Simulation summary

Compound & Symmetry & System & Theory & Remark & log₁₀ c$_{v}$ for 50% Cl trapping at 100 °C (c$_{v}$ in vacancies per host atom) & log₁₀ c$_{v}$ for 50% Cl trapping at 400 °C (c$_{v}$ in vacancies per host atom) & log₁₀ c$_{v}$ for 50% Cl trapping at 800 °C (c$_{v}$ in vacancies per host atom) \\
\hline
NbAl3 & I4/mmm & Cl trapped at a vacancy of Al, the lowest of the inequivalent Al sites & r²SCAN+rVV10 on rescaled r²SCAN geometries & not checked against measurements & -63.2 & -35.1 & -22.0 \\